Q: What does r2SCAN+U+rVV10 give for Br6 Ca1 Cs2 Mn1 (P-3m1, no. 164)?
A: The largest spin moment within a sphere is 4.56 μB.

Q: What does r2SCAN+U give for O7 P2 V1 Zn1 (P-1, no. 2)?
A: The largest spin moment within a sphere is 2.24 μB.

Task: estimate the r2SCAN+U result for FrNi(SeO4)2 (P-1).
Answer: largest spin moment within a sphere 1.12 μB

Q: What does r2SCAN+rVV10 give for Li8NpTe6 (R-3)?
A: The largest spin moment within a sphere is 3.27 μB.

Q: What does r2SCAN give for Ni5 Rh2 W1 (C2/m, no. 12)?
A: The largest spin moment within a sphere is 0.79 μB.

Task: estimate the r2SCAN+U result for F11 Fe1 Na1 Zr2 (C2/m, no. 12).
Answer: largest spin moment within a sphere 3.48 μB

Q: What does r2SCAN give for Sc4ZnC2Bi (P-6m2)?
A: The largest spin moment within a sphere is 0.17 μB.

Task: estimate the r2SCAN result for Ag1 Cr1 S4 Ti1 (P21/m, no. 11).
Answer: largest spin moment within a sphere 2.61 μB

Task: estimate the r2SCAN result for Ga1 Ni2 V1 (I4/mmm, no. 139).
Answer: largest spin moment within a sphere 1.07 μB

Task: estimate the r2SCAN result for F6 Mg1 Ru1 Tl1 (Cm, no. 8).
Answer: largest spin moment within a sphere 0.65 μB and best other order less best altermagnet -20 meV per magnetic atom

Task: estimate the r2SCAN+rVV10 result for Mn1 S4 Ti1 (P2/m, no. 10).
Answer: largest spin moment within a sphere 2.92 μB

Task: estimate the r2SCAN+U result for Co1 O8 P2 Sr1 Zn1 (P-1, no. 2).
Answer: largest spin moment within a sphere 2.60 μB